DFT results

[r2SCAN+rVV10 with HSE06 band edges] Fm-3m KI(100) on Fm-3m Rb2SnCl6(100): valence band step from Rb2SnCl6 to KI = 1.10 eV, conduction band step from Rb2SnCl6 to KI = 2.04 eV
[r2SCAN+rVV10] Fddd RuAl2(001) on F-43m AlP(100): work of interfacial separation = 1.86 J/m^2, minimum interfacial distance = 2.32 Å, interface dipole barrier = 0.0241 eV
[r2SCAN+rVV10 with HSE06 band edges] RbLaO2(0001) deposited on molybdenum diselenide (0001): valence band step from MoSe2 to RbLaO2 = 0.395 eV, conduction band step from MoSe2 to RbLaO2 = 3.74 eV
[r2SCAN+rVV10] RbHgF3(100)/barium selenide (100) interface: work of interfacial separation = 1.87 J/m^2, minimum interfacial distance = 2.49 Å, interface dipole barrier = 0.0825 eV